hexagonal Cu15 Ir1 (P6̄m2); PBEsol (remark: without LO-TO splitting); highest optical phonon frequency at Γ: 271 1/cm